PBE gives Ce₂TaPO₈ (Cm) a calculated band gap of 0.00 eV.
PBE predicts that KLiTa₂O₆ (R3) (+1.2% biaxial strain in the (0001) plane) has a calculated band gap of 2.69 eV.
BLYP gives SrNb₂C₂ (P2/m) (+2% biaxial strain in the (010) plane, other dimensions held) a calculated band gap of 0.00 eV.
HSEsol predicts that zinc-blende CdSe (F-43m) has a calculated band gap of 1.38 eV. Experimentally, it has a band gap of 1.7 eV (zincblende, 300 K).
HSE06@PBE predicts that a two-dimensional (2D) nanosheet of GeSe has a calculated band gap of 1.52 eV.
HSE06@PBE predicts that Zn2As2O7 (C2/m) has a calculated band gap of 3.95 eV.
HSE06 predicts that HfSi₂N₄ (Cc) has a calculated band gap of 3.00 eV.
r2SCAN0 predicts that ZrSi2N4 (I-42d) has a calculated band gap of 5.08 eV.
r2SCAN predicts that Ti3Cu2Ru (Pmmn) has a calculated band gap of 0.00 eV.
HSE06@PBE predicts that In₂GaAlN₄ (P3m1) has a calculated band gap of 1.54 eV.
HSE06@PBE gives ordered AlP₀.₅Sb₀.₅ (P3m1) a calculated band gap of 0.80 eV.
HSE06 gives MoSeTe (P-3m1) a calculated band gap of 0.87 eV.
LDA gives ScSbS₃ (C2/m) (remark: doubtful: the gap is so narrow that the bands may be crossed or inverted) a calculated band gap of 0.07 eV.
GW (G0W0@PBE) predicts that ordered Sn₀.₂Si₀.₈C (P3m1) (-2.4% biaxial strain in the (0001) plane) has a calculated band gap of 1.04 eV.
vdW-DF-C09 gives Sn₂Ge₂C (Cm) a calculated band gap of 0.00 eV.
r2SCAN+rVV10 gives Hg₄SSeTe₂ (Pm) a calculated band gap of 0.00 eV.
PBE predicts that ordered Hf₀.₂₅Zr₀.₇₅O₂ (Immm) has a calculated band gap of 3.59 eV.
LDA predicts that Zr₃Si₃N₈ (R3) has a calculated band gap of 2.41 eV.
PBEsol gives Y₂ScInN₄ (R3m) a calculated band gap of 0.77 eV.
WC predicts that C (Fd-3m) has a calculated band gap of 4.16 eV. Experiment gives it a band gap of 5.47 eV (diamond, 300 K).
GW (G0W0@PBE) predicts that Ga2SeS (P21/m) has a calculated band gap of 1.82 eV.
PBEsol predicts that InGa₅N₆ (Cm) has a calculated band gap of 1.20 eV.
PBEsol gives La₂ScFeO₆ (R-3) (at 10 GPa) a calculated band gap of 0.00 eV.
PBE0 gives chalcopyrite CuGaTe₂ (-0.8% biaxial strain in the (001) plane) a calculated band gap of 1.76 eV. Experiment gives unstrained CuGaTe2 (chalcopyrite, I-42d) a band gap of 1.23 eV.